Formula	Theory	Remark	Result
amorphous tungsten-nitrogen (65 at.% W and 35 at.% N)	r2SCAN	a learned potential made the glass	mass density 15.580 g cm⁻³; average CN 9.254; mean nearest-neighbour bond distance 2.618 Å; formation energy per atom 0.053 eV per atom
amorphous calcium-magnesium (55 at.% Ca and 45 at.% Mg)	r2SCAN	a learned potential made the glass	mass density 1.63 g cm⁻³
amorphous Hf26.4La4.9Al3.5O65.3	r²SCAN+rVV10	a learned potential made the glass	mass density 8.511 g cm⁻³; Young's modulus E 143.409 GPa; mean cation coordination number 6.328; mean nearest-neighbour bond distance 2.151 Å; formation energy per atom -3.706 eV per atom
amorphous nickel-aluminum-boron-nitrogen (55 at.% Ni, 14 at.% Al, 11 at.% B and 20 at.% N)	r2SCAN	a learned potential made the glass	mass density 6.446 g cm⁻³; formation energy per atom -0.207 eV per atom
amorphous Zn19.5In14.8Sn8O57.7	r²SCAN+rVV10	a learned potential made the glass	mass density 6.40 g cm⁻³
amorphous Mn3B	r2SCAN	a learned potential made the glass	mass density 6.172 g cm⁻³; average CN 11.95; mean nearest-neighbour bond distance 2.542 Å; formation energy per atom 0.038 eV per atom
amorphous In34Mg30Zn25Ga11 oxide	r²SCAN+rVV10	a learned potential made the glass	mass density 5.41 g cm⁻³
amorphous Si38.6Y2O17.8N41.6	r²SCAN+rVV10	a learned potential made the glass	mass density 3.06 g cm⁻³
amorphous Si31.5Al8.4O29.5N30.7	r²SCAN+rVV10	a learned potential made the glass	mass density 2.84 g cm⁻³
amorphous Hf19.1Nb9.4Y3.9O67.6	r²SCAN+rVV10	a learned potential made the glass	mass density 7.39 g cm⁻³
amorphous Ge7S55Te38	r²SCAN+rVV10	a learned potential made the glass	mass density 3.96 g cm⁻³
amorphous antimony-phosphorus-tellurium-selenium (42 at.% Sb, 10 at.% P, 30 at.% Te and 18 at.% Se)	r²SCAN+rVV10	a learned potential made the glass	mass density 5.526 g cm⁻³; Young's modulus E 21.567 GPa; average CN 2.668; mean nearest-neighbour bond distance 2.752 Å; formation energy per atom -0.017 eV per atom
amorphous germanium-phosphorus-tellurium-selenium (30 at.% Ge, 10 at.% P, 43 at.% Te and 17 at.% Se)	r²SCAN+rVV10	a learned potential made the glass	mass density 4.98 g cm⁻³
amorphous Zn15.4Ge10.6W7.3Ga3.3O63.4	r²SCAN+rVV10	a learned potential made the glass	mass density 5.40 g cm⁻³
amorphous Al75Mg25 oxynitride with 10% N	r²SCAN+rVV10	a learned potential made the glass	mass density 3.072 g cm⁻³; Young's modulus E 149.307 GPa; mean cation coordination number 4.492; mean nearest-neighbour bond distance 1.869 Å; formation energy per atom -2.945 eV per atom
amorphous Al52Hf48 oxynitride with 44% N	r²SCAN+rVV10	a learned potential made the glass	mass density 6.869 g cm⁻³; Young's modulus E 171.757 GPa; mean cation coordination number 5.016; mean nearest-neighbour bond distance 2.009 Å; formation energy per atom -2.553 eV per atom
amorphous Al73Si27 oxynitride with 26% N	r²SCAN+rVV10	a learned potential made the glass	mass density 3.039 g cm⁻³; Young's modulus E 171.431 GPa; mean cation coordination number 4.302; mean nearest-neighbour bond distance 1.792 Å; formation energy per atom -2.606 eV per atom
amorphous Ge9Se75S16	r²SCAN+rVV10	a learned potential made the glass	mass density 3.891 g cm⁻³; Young's modulus E 12.341 GPa; average CN 2.180; mean nearest-neighbour bond distance 2.325 Å; formation energy per atom 0.012 eV per atom
amorphous Si21Li13.6B6.6O58.8	r²SCAN+rVV10	a learned potential made the glass	mass density 2.22 g cm⁻³
amorphous Hf31Nb2O67	r²SCAN+rVV10	a learned potential made the glass	mass density 9.28 g cm⁻³
amorphous cobalt-boron-phosphorus (70 at.% Co, 12 at.% B and 18 at.% P)	r2SCAN	a learned potential made the glass	mass density 7.81 g cm⁻³
amorphous B27.4Na6.9P6O59.7	r²SCAN+rVV10	a learned potential made the glass	mass density 2.21 g cm⁻³
amorphous Hf16.8Ta12.3Sr3.2O67.6	r²SCAN+rVV10	a learned potential made the glass	mass density 8.264 g cm⁻³; Young's modulus E 117.681 GPa; mean cation coordination number 6.268; mean nearest-neighbour bond distance 2.133 Å; formation energy per atom -3.421 eV per atom
amorphous silicon-arsenic-antimony-selenium (7 at.% Si, 31 at.% As, 28 at.% Sb and 34 at.% Se)	r²SCAN+rVV10	a learned potential made the glass	mass density 4.965 g cm⁻³; Young's modulus E 22.704 GPa; average CN 2.790; mean nearest-neighbour bond distance 2.569 Å; formation energy per atom -0.064 eV per atom